{"formula": "HfO2 + 6.25 at.% Sc + 6.25 at.% Nb (cation basis), orthorhombic Pbca, antipolar", "case": "0 GPa, Hf28Sc2Nb2O64 quasirandom supercell, single configuration", "xc": "HSE06 on r²SCAN+rVV10 geometries", "remark": "not checked against measurements", "energy referenced to the polar Pca21 structure [meV per formula unit]": -9.9}
{"formula": "t-phase Hf0.25Zr0.75O2 (space group P42/nmc)", "case": "0 GPa, Zr24Hf8O64 quasirandom supercell, single configuration", "xc": "DFT (LDA)", "remark": "the same calculation in r2SCAN+rVV10 missed its lab check", "energy referenced to the polar Pca21 structure [meV per formula unit]": 24.6}
{"formula": "C-doped t-Hf0.5Zr0.5O2 (P42/nmc, 6.25% C on cation sites)", "case": "0 GPa, Hf15Zr15C2O64 quasirandom supercell, single configuration", "xc": "r²SCAN+rVV10", "remark": "this method missed its lab check; the tetragonal cell is distorted, and is tetragonal only on average", "energy referenced to the polar Pca21 structure [meV per formula unit]": 14.2}
{"formula": "non-polar orthorhombic (Pbcn) Hf0.5Zr0.5O2 with Ta on 6.25% of the cation sites and N on 3.12% of the anion sites", "case": "stress-free, one quasi-random Hf15Zr15Ta2O62N2 cell", "xc": "HSE06 on r²SCAN+rVV10 geometries", "remark": "not checked against measurements", "energy referenced to the polar Pca21 structure [meV per formula unit]": 10.4}
{"formula": "In:ZrO2 in the antipolar Pbca phase, 12.5 cation% In, with compensating V_O on 3.12% of O sites", "case": "0 GPa, Zr28In4O62 quasirandom supercell, single configuration", "xc": "HSE06 on r²SCAN+rVV10 geometries", "remark": "not checked against measurements", "energy referenced to the polar Pca21 structure [meV per formula unit]": -2.3}
{"formula": "non-polar orthorhombic (Pbcn) HfO2 with Ni on 3.12% of the cation sites and compensating vacancies on 1.56% of the O sites", "case": "stress-free, one quasi-random Hf31NiO63 cell", "xc": "r²SCAN+rVV10", "remark": "not checked against measurements", "energy referenced to the polar Pca21 structure [meV per formula unit]": 75.9}
{"formula": "ZrO2:Dy (6.25 cat%) in the monoclinic P21/c phase with compensating V_O on 1.56% of sites", "case": "0 GPa, Zr30Dy2O63 quasirandom supercell, single configuration", "xc": "DFT-PBEsol", "remark": "not checked against measurements", "energy referenced to the polar Pca21 structure [meV per formula unit]": -43.4}
{"formula": "HfO2, tetragonal, S.G. P42/nmc, cation sites 3.12% La and 3.12% Ta", "case": "0 GPa, Hf30LaTaO64 quasirandom supercell, single configuration", "xc": "r²SCAN+rVV10", "remark": "this method missed its lab check; the tetragonal cell is distorted, and is tetragonal only on average", "energy referenced to the polar Pca21 structure [meV per formula unit]": 67.0}
{"formula": "Hf0.5Zr0.5O2:Sm (6.25 cat%) in the monoclinic P21/c phase with compensating V_O on 1.56% of sites", "case": "0 GPa, Hf15Zr15Sm2O63 quasirandom supercell, single configuration", "xc": "DFT-r2SCAN", "remark": "not checked against measurements", "energy referenced to the polar Pca21 structure [meV per formula unit]": -39.3}
{"formula": "tin-doped ZrO2, orthorhombic, space group Pbcn (No. 60), 25% cation-site doping", "case": "0 GPa, Zr24Sn8O64 quasirandom supercell, single configuration", "xc": "r²SCAN+rVV10", "remark": "not checked against measurements", "energy referenced to the polar Pca21 structure [meV per formula unit]": 9.2}
{"formula": "monoclinic (P21/c) ZrO2 where La and Al occupy 3.12% and 3.12% of the cation sites and compensating vacancies occupy 1.56% of the O sites", "case": "0 GPa, Zr30LaAlO63 quasirandom supercell, single configuration", "xc": "r²SCAN+rVV10", "remark": "not checked against measurements", "energy referenced to the polar Pca21 structure [meV per formula unit]": -18.1}
{"formula": "ZrO2, tetragonal, S.G. P42/nmc, cation sites 12.5% La and 12.5% Ta", "case": "0 GPa, Zr24La4Ta4O64 quasirandom supercell, single configuration", "xc": "DFT (LDA)", "remark": "the same calculation in r2SCAN+rVV10 missed its lab check; the polar phase is strongly distorted", "energy referenced to the polar Pca21 structure [meV per formula unit]": -45.8}